Calculated properties

Within PBE+D3, a two-dimensional (2D) nanosheet of SnBeS2 (Cm) (thickness of 4 layers) (remark: doubtful) is found to have a CBM depth below vacuum of 4.63 eV.
Within PBE+D4, K2MgZnF6 (I4/mmm) is found to have a calculated largest gap near EF of 5.497 eV and a calculated HOMO-LUMO energy gap ΔEHL of 5.497 eV.
ordered InP0.6Sb0.4 (R3m) was studied in r²SCAN+D4, where its formation enthalpy equals -0.25 eV per atom.
Ta_Hf (site 1 of 2) in Hf2GeSiO8 (I-4) (substituted fraction x = 1/4) was studied in LAK (remark: doubtful: it includes the strain energy of another functional's geometry), where its substitution energy equals 3.80 eV.
The (100) surface of YNi2Ge2 (I4/mmm) (4.1 Å film) was studied in LDA, where its D(E) averaged from about 0.2 eV below to about 0.2 eV above EF equals 0.657 states/eV per atom.
Within LDA, MnNiAs2O6 (R3m) is found to have a magnetization M of 0.50 μB/atom.
Within LDA, neutral Li_i in In2NP (P3m1) (36-atom cell, μi = μi(pure element)) (remark: doubtful: it includes the strain energy of another functional's geometry) is found to have a defect formation enthalpy ΔHf of -0.88 eV.
Within PBEsol, C substituting for N (site 2 of 4) in TaMoN2 (P3m1) (1 in 16) is found to have a substitution energy of 0.54 eV.
Within PBE+D3(BJ), GeSiAs2O (Cc) is found to have a calculated VBM–CBM gap of 0.75 eV.
In_Sr in cubic SrF2 (substituted fraction x = 1/8) was studied in PBEsol, where its substitution energy equals 6.24 eV.
Within PET-OMat-S (machine-learned potential), TiNbInC (P-6m2) (remark: without LO-TO splitting) is found to have a highest-frequency Γ mode without LO–TO splitting of 637 1/cm.
O_N (site 1 of 2) in beta-Si3N4 (P6_3/m) (substituted fraction x = 1/16) was studied in PBEsol, where its avg. dopant–NN distance (3 neighbors) equals 1.807 Å and its ΔV/V (per-atom volumes) equals 0.842 %.